Simulation summary

Formula & Symmetry & Theory & Formation energy [eV/atom] \\
\hline
In5AlP3As3 & Cm, no. 8 & PET-OMat-S (machine-learned potential) & -0.26 \\